DFT results

acid hydrolysis of the Si–N bond in the silicon nitride cluster model Si(OH)$_3$-NH$_2$ by H$_3$O⁺ in aqueous solution, 3 added explicit waters, c(etchant) = 1 mol/L, along the associative path / ωB97M-V/SMD//B3LYP-D4 (remark: this method missed its lab check) / electronic energy of the reactant complex relative to the isolated reactants: -83.9 kJ mol⁻¹ / electronic energy of the first saddle point (Si–O bond formation) measured from the separated reactants: -81.5 kJ mol⁻¹ / electronic energy of the first intermediate (adduct) relative to the separated reactants: -97.2 kJ mol⁻¹ / ΔE$_{elec}$ of the H-transfer transition state TS2 vs. separated reactants: -79.2 kJ mol⁻¹ / E$_{el}$(INT2, adduct) − E$_{el}$(separated reactants): -81.5 kJ mol⁻¹ / electronic energy of the third transition state (Si–N bond breaking) with respect to the separated reactants: -63.4 kJ mol⁻¹
the aqueous cleavage of the Ti-O bond of Ti(OH)3-OSi(OH)3 (a cluster model of a silicate of Ti) by F⁻, 3 further explicit waters, etchant at 1 mol/L, a path on which the metal first binds the new group / ωB97M-V/SMD//B3LYP-D4 (remark: this method missed its lab check; includes the metal's uptake of water; the metal may hold too few waters; forms with a further bridge, which can be much lower, were left out) / electronic energy of the reactant complex relative to the isolated reactants: -85.4 kJ mol⁻¹ / electronic energy of the first saddle point (Ti–F bond formation) measured from the separated reactants: -76.4 kJ mol⁻¹ / ΔE$_{el}$(INT1, bond intact, new non-aqua ligand on the metal) vs. separated reactants: -115.3 kJ mol⁻¹ / electronic energy of the second transition state (2 hydrogen transfers) with respect to the isolated reactants: -63.0 kJ mol⁻¹ / electronic energy change from separated reactants to the second intermediate, in which the metal has gained a ligand other than water and the bond is still intact: -83.9 kJ mol⁻¹ / electronic energy of the third transition state (Ti–O bond breaking) with respect to the separated reactants: -78.2 kJ mol⁻¹
aqueous cleavage of the Si-O bond of Si(OH)3-OB(OH)3⁻ (a cluster model of borosilicate glass) by acid hydrolysis with H3O⁺, 3 added explicit waters, c(etchant) = 1 mol/L, along the associative path / ωB97M-V/SMD//B3LYP-D4 (remark: this method missed its lab check) / electronic energy of the reactant complex relative to the isolated reactants: -96.8 kJ mol⁻¹ / electronic energy of the first saddle point (Si–O bond formation) measured from the separated reactants: -36.4 kJ mol⁻¹ / ΔE$_{elec}$ of the intermediate (adduct) vs. separated reactants: -49.9 kJ mol⁻¹ / electronic energy of the second transition state (Si–O bond breaking with 2 hydrogen transfers) with respect to the isolated reactants: -35.0 kJ mol⁻¹ / electronic energy of the product complex relative to the isolated reactants: -81.4 kJ mol⁻¹
HF$_2$⁻-mediated Ge–O bond scission in the GeO$_2$ model cluster GeCl(OH)$_2$-OGeH$_3$ in water, 3 added explicit waters, c(etchant) = 1 mol/L, along the associative path / ωB97M-V/SMD//B3LYP-D4 (remark: this method missed its lab check) / electronic energy of the reactant complex relative to the isolated reactants: -58.5 kJ mol⁻¹ / electronic energy of the first saddle point (Ge–F bond formation) measured from the separated reactants: -46.8 kJ mol⁻¹ / electronic energy of the first intermediate (adduct) relative to the separated reactants: -79.3 kJ mol⁻¹ / ΔE$_{elec}$ of the H-transfer transition state TS2 vs. separated reactants: -53.3 kJ mol⁻¹ / E$_{el}$(INT2, adduct) − E$_{el}$(separated reactants): -61.5 kJ mol⁻¹ / electronic energy of the third transition state (Ge–O bond breaking) with respect to the separated reactants: -39.8 kJ mol⁻¹
OH⁻-mediated Si–Ge bond scission in the SiGe model cluster Si(OH)$_3$-GeH$_3$ in water, 3 added explicit waters, c(etchant) = 1 mol/L, along the associative path / ωB97M-V/SMD//B3LYP-D4 (remark: this method missed its lab check) / electronic energy of the reactant complex relative to the isolated reactants: -87.9 kJ mol⁻¹ / electronic energy of the first transition structure (Si–O formation accompanied by H transfer) measured from the reactants at infinite separation: -43.0 kJ mol⁻¹ / electronic energy of the first intermediate (adduct) relative to the separated reactants: -81.7 kJ mol⁻¹ / electronic energy of the second saddle point (Si-Ge breaking) relative to the separated-reactant asymptote: -75.5 kJ mol⁻¹ / ΔE$_{elec}$ of INT2 (bond broken, new group on the center) vs. separated reactants: -120.3 kJ mol⁻¹ / electronic energy ΔE of the third TS (transfer of H) measured from the isolated reactants: -90.1 kJ mol⁻¹
breaking of the In-N bond in a cluster model of InN, InCl$_2$(H$_2$O)-NH$_2$, on reaction with HBr in the aqueous phase, with 3 extra waters treated explicitly, 1 mol L⁻¹ preassembled etchant, metal first coordinates the incoming group / ωB97M-V/SMD//B3LYP-D4 (remark: this method missed its lab check; includes the metal's uptake of water; the metal may hold too few waters) / electronic energy of the reactant complex relative to the isolated reactants: -122.7 kJ mol⁻¹ / electronic energy, with respect to the isolated reactants, of the intermediate with the bond unbroken and a new group other than H2O bound to the metal centre: -129.6 kJ mol⁻¹ / electronic energy of the second saddle point (In-N breaking) relative to the separated-reactant asymptote: -75.9 kJ mol⁻¹ / electronic energy of the product complex relative to the isolated reactants: -109.2 kJ mol⁻¹
the aqueous oxidation of the Ge-Si bond of GeH2(SiH3)-SiH3 (a cluster model of SiGe) by H2SO5, 3 further explicit waters, etchant at 1 mol/L, its parts already together, one-step oxidation / ωB97M-V/SMD//B3LYP-D4 (remark: this method missed its lab check) / electronic energy of the reactant complex relative to the isolated reactants: -23.4 kJ mol⁻¹ / electronic energy of the transition state relative to the separated reactants (Ge-O forms, Si-O forms, Ge-Si breaks, O-O breaks and 2 H transfers): 83.3 kJ/mol / electronic energy of the product complex relative to the isolated reactants: -476.9 kJ mol⁻¹
aqueous cleavage of the Ge-O bond of Ge(GeH3)3-OGeH3 (a cluster model of germanium's native oxide) by OH⁻, 3 added explicit waters, c(etchant) = 1 mol/L, along the associative path / ωB97M-V/SMD//B3LYP-D4 (remark: this method missed its lab check) / electronic energy of the reactant complex relative to the isolated reactants: -38.7 kJ mol⁻¹ / electronic energy of the first transition structure (Ge–O formation accompanied by H transfer) measured from the reactants at infinite separation: -25.4 kJ mol⁻¹ / ΔE$_{elec}$ of the intermediate (adduct) vs. separated reactants: -40.7 kJ mol⁻¹ / electronic energy of the product complex relative to the isolated reactants: -48.7 kJ mol⁻¹
the aqueous cleavage of the Ge-Si bond of GeH(OH)2-SiH3 (a cluster model of SiGe) by water, 3 further explicit waters, in pure water, direct path with no adduct / ωB97M-V/SMD//B3LYP-D4 (remark: this method missed its lab check) / electronic energy of the reactant complex relative to the isolated reactants: -37.1 kJ mol⁻¹ / electronic energy of the first transition state relative to the separated reactants (Ge-O forms, Ge-Si breaks and H transfer): 116.3 kJ/mol / ΔE$_{elec}$ of the intermediate (bond ruptured, new substituent on the central atom) relative to infinitely separated reactants: 111.8 kJ mol⁻¹ / electronic energy of the second transition state (2 hydrogen transfers) with respect to the isolated reactants: 119.7 kJ mol⁻¹ / electronic energy of the product complex relative to the isolated reactants: -53.7 kJ mol⁻¹
acid hydrolysis of the Si–Si bond in the silicon cluster model Si(OH)$_3$-SiH$_3$ by H$_3$O⁺ in aqueous solution, 3 added explicit waters, c(etchant) = 1 mol/L, along the associative path / ωB97M-V/SMD//B3LYP-D4 (remark: this method missed its lab check; probably too high, as the hydronium must stay beside the bond) / electronic energy of the reactant complex relative to the isolated reactants: -38.8 kJ mol⁻¹ / electronic energy of the first transition structure (Si–O formation accompanied by H transfer) measured from the reactants at infinite separation: 12.6 kJ mol⁻¹ / ΔE$_{elec}$ of the intermediate (adduct) vs. separated reactants: 10.9 kJ mol⁻¹ / electronic energy of the second transition state relative to the separated reactants (Si-Si breaks and 3 H transfers): 77.5 kJ/mol / electronic energy of the product complex relative to the isolated reactants: -134.3 kJ mol⁻¹
aqueous cleavage of the Si-O bond of Si(CH3)3-OSi(OH)3 (a cluster model of a silylated oxide or low-k film) by F⁻, 3 added explicit waters, c(etchant) = 1 mol/L, along the associative path / ωB97M-V/SMD//B3LYP-D4 (remark: this method missed its lab check) / electronic energy of the reactant complex relative to the isolated reactants: -67.3 kJ mol⁻¹ / electronic energy of the first saddle point (Si–F bond formation) measured from the separated reactants: 1.7 kJ mol⁻¹ / ΔE$_{elec}$ of the intermediate (adduct) vs. separated reactants: -4.1 kJ mol⁻¹ / electronic energy of the second saddle point (Si-O breaking) relative to the separated-reactant asymptote: -0.3 kJ mol⁻¹ / electronic energy of the product complex relative to the isolated reactants: -18.4 kJ mol⁻¹
reaction in which the OH⁻ anion, accompanied by the N(CH$_3$)$_4$⁺ cation, splits the Si–O bond of Si(CH$_3$)(OH)$_2$–OSiH$_3$ (a cluster model of a low-permittivity organosilicate) in water, 3 extra explicit H2O, [preassociated etchant] = 1 M, associative mechanism / ωB97M-V/SMD//B3LYP-D4 (remark: this method missed its lab check) / electronic energy of the reactant complex relative to the isolated reactants: -82.7 kJ mol⁻¹ / electronic energy of the first saddle point (Si–O bond formation) measured from the separated reactants: -34.2 kJ mol⁻¹ / ΔE$_{elec}$ of the intermediate (adduct) vs. separated reactants: -54.1 kJ mol⁻¹ / electronic energy of the second saddle point (Si-O breaking) relative to the separated-reactant asymptote: -43.1 kJ mol⁻¹ / electronic energy of the product complex relative to the isolated reactants: -89.0 kJ mol⁻¹
hydrolytic Si–O bond scission in water for the SiH(OH)$_2$–OSiH$_3$ cluster model of hydrogen silsesquioxane (HSQ), associative pathway in pure water, 3 extra explicit H2O / ωB97M-V/SMD//B3LYP-D4 (remark: this method missed its lab check) / electronic energy of the reactant complex relative to the isolated reactants: -39.5 kJ mol⁻¹ / E$_{el}$(TS1) − E$_{el}$(separated reactants) for Si–O bond formation with 2 H transfers: 25.8 kJ mol⁻¹ / ΔE$_{elec}$ of the intermediate (adduct) vs. separated reactants: 21.1 kJ mol⁻¹ / electronic energy of TS2 (Si-O bond cleavage and H transfer) relative to the separated reactants: 22.6 kJ mol⁻¹ / electronic energy of the product complex relative to the isolated reactants: -26.9 kJ mol⁻¹
the aqueous cleavage of the Si-H bond of Si(SiH3)3-H (a cluster model of silicon) by HF, 3 further explicit waters, etchant at 1 mol/L, direct path with no adduct / ωB97M-V/SMD//B3LYP-D4 (remark: this method missed its lab check) / electronic energy of the reactant complex relative to the isolated reactants: -17.9 kJ mol⁻¹ / electronic energy of the transition state relative to the separated reactants (Si-F forms, Si-H breaks and 4 H transfers): 59.8 kJ/mol / electronic energy of the product complex relative to the isolated reactants: -51.3 kJ mol⁻¹
aqueous reaction Si(OH)$_3$-NHSiH$_3$ + H$_2$PO$_4$⁻ (Si–N scission, SiN_x cluster model), 3 added explicit waters, c(etchant) = 1 mol/L, along the associative path / ωB97M-V/SMD//B3LYP-D4 (remark: this method missed its lab check) / electronic energy of the reactant complex relative to the isolated reactants: -54.9 kJ mol⁻¹ / electronic energy of the first transition structure (Si–O formation accompanied by H transfer) measured from the reactants at infinite separation: -6.6 kJ mol⁻¹ / ΔE$_{elec}$ of the intermediate (adduct) vs. separated reactants: -75.1 kJ mol⁻¹ / electronic energy of the second saddle point (Si-N breaking) relative to the separated-reactant asymptote: -53.9 kJ mol⁻¹ / electronic energy of the product complex relative to the isolated reactants: -88.2 kJ mol⁻¹
acidic hydrolysis of [B(OH)$_3$-F]⁻ at the B-F bond by H$_3$O⁺(aq), dissociative mechanism, 3 additional explicit waters, etchant concentration 1 mol/L / ωB97M-V/SMD//B3LYP-D4 (remark: this method missed its lab check) / electronic energy of the reactant complex relative to the isolated reactants: -79.8 kJ mol⁻¹ / electronic energy of the first transition state relative to the separated reactants (B-F breaks and H transfer): -37.9 kJ/mol / electronic energy of the intermediate relative to the separated reactants (with the bond broken and nothing in its place): -72.5 kJ/mol / electronic energy of the second transition state relative to the separated reactants (B-O forms and H transfer): -35.3 kJ/mol / electronic energy of the product complex relative to the isolated reactants: -48.2 kJ mol⁻¹
Si–Ge oxidation reaction between HO$_2$⁻ and the SiF$_3$–GeH$_3$ molecular cluster model of SiGe in aqueous solution, 3 extra explicit H2O, [etchant] = 1 M, multistep oxidation pathway / ωB97M-V/SMD//B3LYP-D4 (remark: this method missed its lab check) / electronic energy of the reactant complex relative to the isolated reactants: -26.5 kJ mol⁻¹ / ΔE$_{elec}$ of the intermediate (adduct) vs. separated reactants: -118.5 kJ mol⁻¹ / electronic energy of the second transition state relative to the separated reactants (Ge-O forms, Si-Ge breaks, O-O breaks and H transfer): -69.9 kJ/mol / electronic energy of the product complex relative to the isolated reactants: -598.9 kJ mol⁻¹
Si–O bond cleavage in the low-k organosilicate cluster model Si(CH$_3$)(OH)$_2$–OSiH$_3$ by HF with HCl in aqueous solution, 3 extra explicit H2O, [preassociated etchant] = 1 M, associative mechanism / ωB97M-V/SMD//B3LYP-D4 (remark: this method missed its lab check) / electronic energy of the reactant complex relative to the isolated reactants: -45.5 kJ mol⁻¹ / E$_{el}$(TS1) − E$_{el}$(separated reactants) for Si–F bond formation with 2 H transfers: -5.3 kJ mol⁻¹ / electronic energy of the first intermediate (adduct) relative to the separated reactants: -51.6 kJ mol⁻¹ / ΔE$_{elec}$ of the H-transfer transition state TS2 vs. separated reactants: -6.8 kJ mol⁻¹ / E$_{el}$(INT2, adduct) − E$_{el}$(separated reactants): -23.0 kJ mol⁻¹ / electronic energy of TS3 (Si–O bond cleavage and H transfer) relative to separated reactants: -16.0 kJ mol⁻¹
aqueous reaction of water with the InP model cluster In(OH)$_2$(H$_2$O)-PH$_2$ that breaks the In–P bond, pure-water hydrolysis, 2 explicit water molecules added / ωB97M-V/SMD//B3LYP-D4 (remark: this method missed its lab check; includes the metal's uptake of water; the metal may hold too few waters) / electronic energy of the reactant complex relative to the isolated reactants: -63.8 kJ mol⁻¹ / electronic energy of the first transition state relative to the separated reactants (H transfer): 44.5 kJ/mol / electronic energy of the intermediate relative to the separated reactants (with the bond whole and no new group other than water on the metal): -21.5 kJ/mol / electronic energy of the second saddle point (In-P breaking) relative to the separated-reactant asymptote: -10.2 kJ mol⁻¹ / electronic energy of the product complex relative to the isolated reactants: -12.5 kJ mol⁻¹
hydrolytic Si–N scission by liquid H2O in a SiF$_3$-NHSiH$_3$ cluster representing silicon nitride, associative pathway in pure water, 3 extra explicit H2O / ωB97M-V/SMD//B3LYP-D4 (remark: this method missed its lab check) / electronic energy of the reactant complex relative to the isolated reactants: -23.7 kJ mol⁻¹ / electronic energy of the first saddle point (Si–O bond formation) measured from the separated reactants: -24.5 kJ mol⁻¹ / electronic energy of the first intermediate (adduct) relative to the separated reactants: -44.3 kJ mol⁻¹ / ΔE$_{elec}$ of the H-transfer transition state TS2 vs. separated reactants: -37.9 kJ mol⁻¹ / E$_{el}$(INT2, adduct) − E$_{el}$(separated reactants): -50.2 kJ mol⁻¹ / electronic energy ΔE of the third TS (transfer of H) measured from the isolated reactants: -39.9 kJ mol⁻¹
H$_3$PO$_4$ attack on the germanium model cluster GeH$_2$(GeH$_3$)-GeH$_3$ with Ge–Ge bond rupture in aqueous solution, reactants plus 3 explicit H2O, etchant conc. 1 M, direct non-adduct route / ωB97M-V/SMD//B3LYP-D4 (remark: this method missed its lab check) / electronic energy of the reactant complex relative to the isolated reactants: -31.1 kJ mol⁻¹ / electronic energy of the first transition state relative to the separated reactants (Ge-O forms, Ge-Ge breaks and H transfer): 114.2 kJ/mol / ΔE$_{elec}$ of the intermediate (bond ruptured, new substituent on the central atom) relative to infinitely separated reactants: 108.7 kJ mol⁻¹ / ΔE$_{elec}$ of the H-transfer transition state TS2 vs. separated reactants: 110.9 kJ mol⁻¹ / electronic energy of the product complex relative to the isolated reactants: -21.6 kJ mol⁻¹
HF$_2$⁻-mediated Ge–Si bond scission in the SiGe model cluster GeH(SiH$_3$)$_2$-SiH$_3$ in water, reactants plus 3 explicit H2O, etchant conc. 1 M, direct non-adduct route / ωB97M-V/SMD//B3LYP-D4 (remark: this method missed its lab check) / electronic energy of the reactant complex relative to the isolated reactants: -22.7 kJ mol⁻¹ / electronic energy of the transition state relative to the separated reactants (Si-F forms, Ge-F forms, Ge-Si breaks and H transfer): 118.8 kJ/mol / electronic energy of the product complex relative to the isolated reactants: -25.3 kJ mol⁻¹
aqueous-phase oxidation of GeHF$_2$-SiH$_3$ (a model cluster for SiGe) with H$_2$O$_2$ at the Ge-Si bond, 3 extra explicit H2O, [etchant] = 1 M, multistep oxidation pathway / ωB97M-V/SMD//B3LYP-D4 (remark: this method missed its lab check) / electronic energy of the reactant complex relative to the isolated reactants: -35.5 kJ mol⁻¹ / electronic energy of the first transition structure (Si–O formation accompanied by H transfer) measured from the reactants at infinite separation: -2.6 kJ mol⁻¹ / electronic energy of the first intermediate relative to the separated reactants (with the bond whole): -4.1 kJ/mol / electronic energy of TS2 (Ge-Si bond cleavage and H transfer) relative to the separated reactants: -3.8 kJ mol⁻¹ / electronic energy of the second intermediate relative to the separated reactants (with the bond broken and nothing in its place): -33.0 kJ/mol / electronic energy of the third transition state relative to the separated reactants (Ge-O forms, O-O breaks and H transfer): 26.8 kJ/mol
peracetic acid (PAA) oxidation of the Si–Si bond of the Si model cluster SiH$_2$(OH)–SiH$_2$SiH$_3$ in aqueous solution, 3 extra explicit H2O, [etchant] = 1 M, multistep oxidation pathway / ωB97M-V/SMD//B3LYP-D4 (remark: this method missed its lab check) / electronic energy of the reactant complex relative to the isolated reactants: -40.4 kJ mol⁻¹ / E$_{el}$(TS1) − E$_{el}$(separated reactants) for Si–O bond formation with 3 H transfers: 13.9 kJ mol⁻¹ / ΔE$_{elec}$ of the intermediate (adduct) vs. separated reactants: 3.1 kJ mol⁻¹ / electronic energy of the second transition state relative to the separated reactants (Si-O forms, Si-Si breaks and O-O breaks): 19.6 kJ/mol / electronic energy of the product complex relative to the isolated reactants: -577.9 kJ mol⁻¹